Computed values

PBEsol on rescaled r²SCAN geometries gives the C-C pair (interstitial C) in Ir (Fm-3m) (108-site supercell, 4.11 Å apart, sharing 1 host neighbour, each C beside 6 Ir) (remark: not checked against measurements) a binding energy E_b (positive values indicate an attractive interaction) of -0.489 eV.

ωB97M-V//ωB97X-D3(BJ) gives the gas-phase dissociation SiCl3(NEt2)⁻ → SiCl3 + NEt2⁻ (remark: not checked against measurements) a dissociation energy (T = 0 K) of 3.73 eV.

r²SCAN + a Boltzmann size-effect model predicts that the Al-Ni-Sc compound Al2NiSc (No. 63) ((100)-oriented single crystal, current in the (100) plane at 90° to [001], completely diffuse boundary scattering at the surfaces) (remark: not checked against measurements; its bulk resistivity comes from a calculation that missed its lab check) has a 295 K resistivity of a 5 nm-thick film of 33.1 micro-ohm cm, a 295 K resistivity of a 10 nm-thick film of 27.4 micro-ohm cm and a 295 K resistivity of a 20 nm-thick film of 24.2 micro-ohm cm.

LAK on r²SCAN geometries predicts that an O atom (bonded to 1 Ga and 3 Zn at 1.83 to 2.40 Å) in amorphous Ga-Zn-O with Ga:Zn = 1:1 (sample 1, generated by quenching, no defect introduced) (remark: such values missed their lab check; a learned potential made the glass) has a ¹⁷O quadrupole coupling constant (C_Q) of 3.60 MHz.

r²SCAN with semicore states predicts that an In atom (bonded to 6 O at 2.07 to 2.63 Å) in amorphous phase of In-Ga-Zn-O with 2:1:1 cation stoichiometry (sample 5, generated by quenching, no defect introduced) (remark: such values missed their lab check, which had only other elements; a learned potential made the glass) has a C_Q (e²qQ/h) of ¹¹⁵In of -227 MHz.

r²SCAN+rVV10 predicts that 2,2,6,6-tetramethyl-3,5-heptanedione (enol) adsorbed on Mo(110), with half a layer of O in threefold hollows (2×1) (non-dissociative adsorption, θ = 0.55 nm⁻²) (remark: at best metastable, as a reacted form is lower in r2SCAN+rVV10) has a q_ads (Bader, net) of 0.03 e and a work function change upon adsorption of -1.10 eV.

harmonic transition-state theory on RPBE//rev-vdW-DF2 predicts that PH* + * → H* + P* on Si-terminated NiSi2(111), with * a surface site has a log10 k_fwd (s⁻¹) at 200 °C of 12.1, a log10 k_fwd (s⁻¹) at 300 °C of 12.2, a log10 k_fwd (s⁻¹) at 400 °C of 12.4 and a log10 of the backward rate constant in site⁻¹ s⁻¹ at 300 °C and unit coverages of 7.3.

B3LYP-D4/C-PCM with no outer waters predicts that [Fe(CH3N5)(OH)(H2O)4]²⁺ dissolved in water (octahedral, sextet, ligand bound by 1 ring N, protonated at ring N; ligand, in any protonation state: 5-aminotetrazolate) has a highest vibrational wavenumber in the harmonic approximation of 3812 cm^-1.

ωB97X-D3(BJ) predicts that gaseous PO(OMe)⁻ (doublet, anion of: methoxooxophosphorus) has a shortest P–O bond length (central atom to ligand) of 1.525 Å, a longest centre–ligand distance r_max(P–O) of 1.719 Å and a bond angle ∠(O–P–O) of 107 deg.

transition-state theory on optB88-vdW//r²SCAN+rVV10 gives the reaction Zr(NMe2)4 → C8H23N4Zr* + H* (by C-H scission, on the surface's metal atoms; Zr(NMe2)4 = tetrakis(dimethylamido)zirconium) at a full inhibitor layer of aniline (bound by aniline → C6H6N* + ½ H2; 4.5 per nm²) on clean TiN(100) surface (supercell area 1.78 nm², p_gas = 10 Pa) (remark: not checked against measurements; a higher saddle may lie on the way; an unconfirmed saddle; its electronic state is in doubt; with estimated vibrations) an Arrhenius activation energy of the reaction from the adsorbed state at 250 °C of 2.86 eV and a log10 of the surface reaction rate constant relative to the adsorbed state, k in s⁻¹, T = 250 °C of -20.1.

r²SCAN+rVV10//rev-vdW-DF2 gives the reaction 16 TiAl(s) + Al(CH3)3(g) → 17/2 TiAl2(s) + 9/2 TiH2(s) + 3 TiC(s) (remark: this method missed its lab check, putting depositions too far uphill) a reaction energy (electronic) of -10.26 eV, a ΔG at 200 °C with each gas at 1 bar of -8.85 eV, a ΔG at 300 °C with each gas at 1 bar of -8.44 eV and a ΔG at 400 °C with each gas at 1 bar of -8.05 eV.

DD-r²SCAN gives lead on the gallium site in gallium nitride (GaN) (spin magnetic moments of 0 and 1 μB in charge states +1 and 0, respectively) (remark: such values missed their lab check) a vertical emission energy for radiative electron capture at charge state +1 of 0.14 eV, a vertical optical ionization energy, electron to the conduction band, initial charge state 0 of 1.54 eV, an E_em for hole capture at q = 0 (vertical, if radiative) of 2.15 eV and a vertical photoionisation energy for hole release from charge state +1 of 3.55 eV.